Calculated properties

a 5-atom Sb cluster on a free monolayer of MoS2, with one top S in 16 missing, lowest heaped or upright form
functional: r²SCAN+rVV10
minimum intra-cluster Sb-Sb bond length: 2.83 Å
shortest interatomic distance to Mo in the surface: 2.75 Å
overall charge state of the cluster from Bader charge analysis: 0.40 e
sum of the Hirshfeld spin moments of the cluster atoms: 0.5 μB
E_adh (vs. isolated cluster at its as-adsorbed geometry, positive if bound): 2.65 eV

bare Ru(0001), reaction Pt(MeCp)Me3 → Pt(MeCp)Me2* + Me* (dissociative adsorption), 1.01 nm² cell
functional: r²SCAN+rVV10
transition-state Bader charge of the reacting Ru atom: 0.04 e
transition-state Bader charge of the reacting Pt atom: 0.49 e
transition-state Bader charge of the reacting C atom: -0.40 e

m-zirconium(IV) oxide, Cl incorporated on the O sublattice next to a vacant Zr site (Cl(O)–Va(Zr)), charge -3, on the O site with 3 Zr at 2.05 to 2.16 Å, atom: Cl with 2 Zr at 2.50 to 2.59 Å and 9 O at 2.74 to 3.15 Å, part of the defect
functional: r²SCAN ΔSCF
remark: such values missed their lab check, which had only other elements
Cl 2p BE shift referenced to the chlorine-on-oxygen defect with charge +1: -1.72 eV
initial-state component of the Cl 2p XPS chemical shift, referenced to chlorine substituting for oxygen in the +1 charge state: -1.68 eV
final-state contribution to the Cl 2p core-level shift relative to Cl on the O site in charge state +1: -0.04 eV

gas-phase dissociative ionization e⁻ + HiPr-fmd → iPr-fmd⁺ (rearranged) + H + 2 e⁻, parent molecule: N,N'-diisopropylformamidine
functional: ωB97M-V//ωB97X-D3(BJ)
reaction threshold energy from thermochemistry at 0 K: 9.70 eV

zirconium occupying one nitrogen site in a single layer of β-ZrNCl in vacuum
functional: HSE06
remark: the same atoms are lower as another defect; such sites, shapes and spins missed their lab check
net spin magnetic moment (q = +2): 1 μB
net spin magnetic moment (q = +1): 0.0 μB
net spin magnetic moment (q = -1): 0.0 μB
net spin magnetic moment (q = -2): 1 μB

low-density amorphous InGaZnO₄ (5.53 g/cm³), In atom (neighbours O at 2.05, 2.18, 2.20 and 2.31 Å; nearest metal Zn at 3.04 Å; 1.93 Å from the defect) with the most spin in its sphere at an O vacancy holding one H (charge 0; as H on metal; the missing O was bonded to 2 In and 1 Zn; nearest metals In at 1.9 Å, In at 2.3 Å, Zn at 2.4 Å, In at 3.2 Å and Zn at 3.3 Å)
functional: HSE06 on r²SCAN geometries
remark: a learned potential made the glass; this form is never the stable one in HSE06
s-orbital spin population in the atom's PAW sphere: 0.173 electrons
p component of the local spin magnetization in the PAW sphere: 0.098 electrons
d-orbital spin population in the atom's PAW sphere: 0.006 electrons

solid-phase BBr₃, molecular crystal, space group P63/m, 2 formula units per primitive cell
functional: r²SCAN-D4//rev-vdW-DF2
remark: the same calculation in rev-vdW-DF2 missed its lab check on differences between like compounds
static sublimation energy without vibrational contributions: 43.9 kJ/mol
molar sublimation enthalpy Δ_subH_m(298 K): 39.0 kJ/mol
D4 term of the sublimation energy excluding zero-point and thermal effects: 26.1 kJ/mol

H₃O⁺-mediated hydrolytic rupture of the Ti–N bond of the oxidized titanium nitride surface model Ti(OH)₃-NHTi(OH)₃ in aqueous acid, 3 further explicit waters, etchant at 1 mol/L, hydrolysis
functional: r²SCAN-D4/SMD//B3LYP-D4
remark: this method missed its lab check; the metal has fewer neighbors than in many solids, so may react far more easily than its film; the metal may hold too few waters; ωB97M-V's barriers on metals are below measured ones; forms with a further bridge, which can be much lower, were left out
overall free-energy barrier ΔG‡ (25 °C, largest climb from the reactants or any earlier minimum): 30.1 kJ/mol
log10 k (Eyring, per bond, k in s⁻¹, 25 °C, 1 M etchant): 7.5

Be-substituted polar orthorhombic ZrO₂ with Be on 9.38% of cation sites and 4.69% of the O sites vacant to compensate it, stress-free, one quasi-random Zr29Be3O61 cell, single domain, axis 1 the long one and 3 along the polarization as counted from fluorite
functional: PBEsol
remark: not checked against measurements; a more distorted form of the stress-free polar phase is lower
d33 piezoelectric coefficient: 0.2 pm/V
d31 piezoelectric coefficient: 0.3 pm/V
d32 piezoelectric coefficient: -1.4 pm/V
d15 piezoelectric coefficient: 1.6 pm/V
d24 piezoelectric coefficient: 10.2 pm/V
d33,f (clamped film, along c): -0.15 pm/V

AlN(10-10), with one OH on each top Al and one H on each top N, band of the N-H stretch of weakly hydrogen-bonded NH bonded to three Al (6 modes per cell), 0.9 nm² cell
functional: PBEsol
remark: not checked against measurements
infrared intensity per cell for polarization perpendicular to the surface: 130 km/mol

clean (110) facet of Mo, reaction MoCp2H2 → C10H11Mo* + H* (by C-H scission; MoCp2H2 = bis(cyclopentadienyl)dihydridomolybdenum) at a full inhibitor layer of acetic acid (bound by AcOH → C2H3O* + O* + ½ H2; 3.9 per nm²), less one molecule per cell,, 1.54 nm² cell
functional: r²SCAN+rVV10
remark: not checked against measurements; the inhibitors move aside, over an unknown barrier
apparent activation energy relative to the separated reactants: 0.42 eV
transition-state energy relative to the adsorbed state: 1.62 eV
change in transition-state energy due to the inhibitor (inhibited − uninhibited, most favorable site on each): 3.52 eV

gas-phase dissociative electron attachment e⁻ + SnEt2Cl → SnEtCl + C2H5⁻
functional: r²SCAN-D4//ωB97X-D3(BJ)
remark: not checked against measurements
reaction threshold energy from thermochemistry at 0 K: 1.63 eV

Ru(EtCp)2 adsorbed on fluorinated monoclinic HfO2(-111), with 18.3 F per nm², coverage 0.76 per nm², intact
functional: ωB97M-V//r²SCAN+rVV10
remark: not checked against measurements; the surface is metastable, as it has a lower form; a bond of the surface opens
binding energy to the surface (negative if bound): -0.82 eV

Al(N(CH₃)₂)2Br adsorbed on the Al/Sc-terminated Al₃Sc(111) surface
functional: rev-vdW-DF2
remark: this method missed its lab check on binding energies
adsorption free energy in the harmonic approximation at 200 °C and 10 Pa: -0.59 eV
adsorption free energy in the harmonic approximation at 300 °C and 10 Pa: -0.27 eV
adsorption free energy in the harmonic approximation at 400 °C and 10 Pa: 0.04 eV

cubic C (carbon) [Fd3̄m], Ca on a lattice site (Ca(C)), in the growth that favours it most, with chemical potentials relative to the elements of -0.85 eV for Ca and 0.12 eV for C
functional: r²SCAN with HSE06 band edges
remark: not converged with the cell's size; an unsure finite-size correction; not checked against measurements
E_form at the VBM (q = +2): 14.40 eV

2H-WS2 [P63/mmc], C on S's site, 2H polytype, at the measured lattice, charge 0, C3v symmetry
functional: HSE06
mean C–W distance (defect C to 3 W neighbours): 2.014 Å

SiO₂ in the amorphous state, one N2 molecule, at one cell's bottleneck, in a ring of 9 Si and 9 O atoms, centred 2.23 Å from the nearest atom of the undisturbed glass, closest contact N to O 2.60 Å
functional: r²SCAN on r²SCAN+rVV10 geometries
remark: not checked against measurements; a learned potential made the glass
activation energy for permeation, from the gas phase to the top of the easiest path through the glass: 1.13 eV
diffusion energy barrier ΔE_diff (top of the easiest pathway through the glass, with the lowest-energy site as zero): 1.23 eV

tetragonal Au₂Y₃ [P4/mbm], r2SCAN structure
functional: LAK + Boltzmann transport with a constant relaxation time
remark: the same calculation in r2SCAN missed its lab check on Hall coefficients for a constant mean free path
ordinary Hall effect (OHE) coefficient in a weak a-axis magnetic field at 295 K (negative for electrons): -5.00 ×10⁻¹⁰ m³/C
low-field ordinary Hall coefficient R_H at 295 K for B ∥ c: 12.4 ×10⁻¹⁰ m³/C
directionally averaged low-field Hall coefficient R_0 at T = 295 K: 0.793 ×10⁻¹⁰ m³/C

sinoite (disilicon dinitride oxide), Ag incorporated on the Si sublattice (Ag(Si))
functional: DD-RSH-CAM
d_min(Ag–O), q = -2: 1.98 Å
displacement of Ag from the lattice site in charge state -2: 0.50 Å
d_min(Ag–O), q = -3: 2.05 Å
displacement of Ag from the lattice site in charge state -3: 0.67 Å
d_min(Ag–N), q = -5: 2.25 Å
displacement of Ag from the lattice site in charge state -5: 0.95 Å

rock salt GaN with B on 2.08% of the cation sites, stress-free, one quasi-random Ga47BN48 cell
functional: r²SCAN+rVV10
Bader charge of Ga (average): 1.76 e
Bader charge of B (average): 2.26 e
Bader charge of N (average): -1.77 e

the aqueous cleavage of the Si-Si bond of Si(SiH3)2(OH)-SiH3 (a cluster model of silicon) by two HF, 3 further explicit waters, etchant at 1 mol/L, its parts already together, associative path
functional: ωB97M-V/SMD//B3LYP-D4
remark: this method missed its lab check; the change with temperature is unreliable
overall free-energy barrier ΔG‡ (80 °C, largest climb from the reactants or any earlier minimum): 114.8 kJ/mol
common logarithm of the transition-state theory (TST) rate per bond per second with 1 molar pre-associated etchant at 80 °C: -4.1

RuCp2 adsorbed on bare Si(100), with buckled dimers (p(2×2)), coverage 0.85 per nm², intact
functional: RPBE-D3//r²SCAN+rVV10
remark: the same calculation in r2SCAN+rVV10 missed its lab check; partly dissociated, with a bond stretched by over 18%
binding energy to the surface (negative if bound): -1.83 eV

gaseous Sb(CF3)2, name: bis(trifluoromethyl)antimony
functional: ωB97M-V without VV10//ωB97X-D3(BJ)
remark: not checked against measurements
α_iso (static, electronic): 10.7 Å^3

gaseous ZrCp(NMe2)⁺, doublet, rearranged, cation of: (cyclopentadienyl)(dimethylamido)zirconium
functional: ωB97X-D3(BJ)
ZPE: 4.565 eV

uncovered (0001) face of cobalt, Cl atom (in ClSi; bonded to Si) of reacted Si2Cl6 (split into Cl3Si2 (on Co) and 3 × Cl (on Co)), coverage 1.19 per nm²
functional: r²SCAN ΔSCF on r²SCAN+rVV10 geometries
remark: not checked against measurements; other products may be lower
Cl 2p3/2 BE shift (after adding the work function of the surface without adsorbates, reference: Cl attached to Si in Si₂Cl₆ vapor): -2.29 eV
initial-state term of ΔE_B(Cl 2p3/2) relative to Cl attached to Si in Si₂Cl₆ gas, after adding the work function Φ of the adsorbate-free surface: 0.09 eV
Cl 2p3/2 BE shift due to final-state effects, referenced to Cl bound to Si in Si₂Cl₆ vapor (WF of the adsorbate-free surface added to the BE): -2.38 eV

AlClF₂ surface species on a RuAl(100) slab with aluminum termination
functional: r²SCAN+rVV10//rev-vdW-DF2
remark: the same calculation in rev-vdW-DF2 missed its lab check on binding energies
adsorption free energy in the harmonic approximation at 200 °C and 10 Pa: -1.71 eV
adsorption free energy in the harmonic approximation at 300 °C and 10 Pa: -1.44 eV
adsorption free energy in the harmonic approximation at 400 °C and 10 Pa: -1.17 eV

gas-phase ion-pair formation e⁻ + CuCp(thf) → CuCp⁻ + THF⁺ + e⁻, thf: tetrahydrofuran
functional: PBE0-D3(BJ)//ωB97X-D3(BJ)
remark: not checked against measurements; a structure keeps a stray imaginary mode
reaction threshold energy from thermochemistry at 0 K: 9.26 eV

Pca2₁ Hf₀.₅Zr₀.₅O₂ with Gd on 6.25% and Ta on 6.25% of the cation sites, stress-free, one quasi-random Hf14Zr14Gd2Ta2O64 cell, uniform polarization reversal through the tetragonal structure
functional: PBEsol
remark: not checked against measurements
ΔE between final and initial polarization states, E_final − E_initial, with dopants kept on their original sites: -4.4 meV per formula unit
spontaneous polarization P_s (half the switched charge along c): 53.6 μC/cm²

the gas-phase dissociative electron attachment e⁻ + SiCl(NH2) → Si(NH2) + Cl⁻
functional: r²SCAN-D4//ωB97X-D3(BJ)
remark: not checked against measurements
reaction threshold energy from thermochemistry at 0 K: 0.90 eV

monoclinic HfO₂ (P21/c) in which aluminum takes 12.5% of the metal sites by successively filling neighboring metal planes normal to the polar phase's c axis and is compensated by vacancies at 3.12% of the oxygen positions, stress-free, Hf28Al4O62 cell
functional: HSE06
mean strain-clamped static permittivity, electronic plus ionic: 16.9
smallest principal component of the clamped static dielectric tensor: 14.5
second-largest principal static permittivity at constant strain: 17.0
largest principal static dielectric constant at fixed strain: 19.2

surface reaction CHCHCHCHCCHC(ads) + O(ads) → CCHCHCHCCHC(ads) + OH(ads) on Ir(111)
functional: harmonic transition-state theory on rev-vdW-DF2
remark: this method missed its lab check on barriers
log10 of the site-normalized forward rate constant in s⁻¹ at unit coverages, 200 °C: -2.1
log10 of the site-normalized forward rate constant in s⁻¹ at unit coverages, 300 °C: 0.7
log10 of the site-normalized forward rate constant in s⁻¹ at unit coverages, 400 °C: 2.6
base-10 logarithm of the per-site reverse rate constant in s⁻¹ at 300 °C and unit coverages: 1.5

polar Pca21 ZrO₂ containing 6.25 Y atoms per 100 cation sites and 1.56 compensating vacancies per 100 O sites (dopants successively filling adjacent cation sheets normal to [001]), stress-free, Zr30Y2O63 cell
functional: HSE06
remark: not checked against measurements
a-axis lattice parameter: 5.261 Å
b: 5.079 Å
unit-cell dimension along the c axis: 5.114 Å